Task: estimate the transition-state theory on r2SCAN+rVV10 (no better than guessing on published processes) result for the initial uptake of trichloro(cyclopentadienyl)hafnium with no inhibitor on amorphous WO3 with 4.1 OH per nm² (a model of tungsten's native oxide) versus amorphous SiO2 with 4.1 OH per nm² (precursor at 10 Pa) (remark: this method missed its lab check on sticking probabilities; first steps on ideal surfaces, not a film's selectivity; one patch of a glass that a learned potential made; the slab has a lower form; this approach missed its lab check on selectivity; uptake on SiO2 may be too low).
Answer: log10 of the uptake rate on oxidised W over that on SiO2 (150 °C) 1.1, log10 of the uptake rate on oxidised W over that on SiO2 (250 °C) 1.3 and log10 of the uptake rate on oxidised W over that on SiO2 (350 °C) 1.1